compound; case; method; remark; result
SiI3OCH3* → SiI2OCH3* + I* elementary reaction on Si-terminated ZrSi2 ((021) facet, axes c < a < b); -; r2SCAN+rVV10//rev-vdW-DF2; not checked against measurements; reaction energy (each species adsorbed separately) -2.24 eV
amorphous InGaZnO_x (In/Ga/Zn molar ratio 1/3/6); "Ga atom (bonded to 5 O; 3.70 Å from the defect) at an O vacancy (charge 0; the missing O was bonded to 3 In and 1 Zn; nearest metals In at 2.0 Å, Zn at 2.4 Å, In at 2.5 Å, In at 2.5 Å and In at 3.0 Å)"; LAK on r2SCAN geometries; "such values missed their lab check; a learned potential made the glass; it may ionize in a larger cell"; quadrupole coupling C_Q of ⁷¹Ga -25.6 MHz